1. HfZrO4 (P21), interstitial Au, an ordered alloy: DD-RSH-CAM (remark: a lower state may be missing; spin-orbit coupling matters here, and is left out; the carriers may be the host's own; less sure for a partly filled d or f shell; a charge may not be stable; this method missed its lab check) transition level ε(4+/3+) measured from the VBM 1.00 eV, transition level ε(4+/3+) measured down from the CBM 5.72 eV, transition level ε(3+/2+) measured from the VBM 2.33 eV, transition level ε(3+/2+) measured down from the CBM 4.39 eV, transition level ε(2+/+) measured from the VBM 2.42 eV, transition level ε(2+/+) measured down from the CBM 4.30 eV
2. C (Fd-3m), Tc on C's site, net spin 1 μB at charge 0 and 0 μB at charge -1: r2SCAN meta-GGA (remark: this method missed its lab check) transition level ε(0/-) measured from the VBM 2.44 eV, transition level ε(0/-) measured down from the CBM 1.92 eV
3. m-zirconium dioxide, substitutional C on the O site (C_O), 4-fold Zr-coordinated O site, mean distance 2.21 Å, total magnetic moment 0 μB for q = 0 and 1 μB for q = -1, metastable configuration for q = 0: r2SCAN meta-GGA (remark: one charge is never the lowest (negative U); this method missed its lab check) transition level ε(0/-) measured from the VBM 1.47 eV, transition level ε(0/-) measured down from the CBM 2.68 eV
4. α-gallium(III) oxide, substitutional Ir on the Ga site (Ir_Ga): DD-RSH-CAM (remark: spin-orbit coupling matters here, and is left out; not converged with the cell's size; less sure for a partly filled d or f shell; a charge may not be stable; the carriers may be the host's own; the host's gap may be too wide) transition level ε(4+/3+) measured from the VBM 0.24 eV, transition level ε(4+/3+) measured down from the CBM 5.65 eV
5. ordered Sc₀.₁₂₅Al₀.₈₇₅N (Cm), Ag interstitial defect (Agᵢ), ordered alloy: HSE06 hybrid DFT (remark: a lower state may be missing; not converged with the cell's size; less sure for a partly filled d or f shell; the host's gap may be too narrow; this method missed its lab check) transition level ε(+/-) measured from the VBM 4.55 eV, transition level ε(+/-) measured down from the CBM 0.80 eV
6. cubic scandia (Ia3̄), Au interstitial defect (Auᵢ): HSE06 hybrid DFT (remark: a lower state may be missing; spin-orbit coupling matters here, and is left out; less sure for a partly filled d or f shell; the host's gap may be too narrow; this method missed its lab check) transition level ε(3+/2+) measured from the VBM 1.13 eV, transition level ε(3+/2+) measured down from the CBM 4.59 eV, transition level ε(2+/+) measured from the VBM 1.53 eV, transition level ε(2+/+) measured down from the CBM 4.19 eV, transition level ε(+/-) measured from the VBM 3.89 eV, transition level ε(+/-) measured down from the CBM 1.83 eV
7. rocksalt lead selenide, substitutional P on the Pb site (P_Pb): DD-RSH-CAM + a hydrogenic model with r²SCAN's band mass (remark: spin-orbit coupling matters here, and is left out; this method missed its lab check) transition level ε(+/0) measured from the VBM 0.54 eV, transition level ε(+/0) measured down from the CBM 0.00 eV
8. MgZnO2 (Pmc21), Ba on Zn's site, an ordered alloy: DD-RSH-CAM (remark: the host's gap may be too wide) transition level ε(+/0) measured from the VBM 1.72 eV, transition level ε(+/0) measured down from the CBM 4.01 eV
9. alpha-gallium nitride, Zn-Li pair (Zn_Ga–Li_Ga), μ_tot(q = -2) = 1 μB, μ_tot(q = -3) = 0 μB: r2SCAN meta-GGA (remark: the pair isn't bound at some charges; this method missed its lab check) transition level ε(2-/3-) measured from the VBM 1.54 eV, transition level ε(2-/3-) measured down from the CBM 0.83 eV
10. beta-silicon nitride, substitutional Ag on the Si site (Ag_Si): DD-RSH-CAM (remark: less sure for a partly filled d or f shell) transition level ε(+/0) measured from the VBM 1.01 eV
11. wurtzite aluminum nitride, vacancy-Zn pair (V_Al–Zn_Al), μ_tot(q = +1) = 3 μB, μ_tot(q = 0) = 2 μB: r2SCAN meta-GGA (remark: the same atoms are lower as another defect; the spin is unsure; may be a broken-symmetry spin state; this method missed its lab check) transition level ε(+/0) measured from the VBM 0.11 eV, transition level ε(+/0) measured down from the CBM 4.80 eV
12. rhombohedral LAO, substitutional vanadium on the Al site, lowest-energy configuration for each charge state: r2SCAN meta-GGA (remark: not checked against measurements) transition level ε(2+/+) measured from the VBM 1.41 eV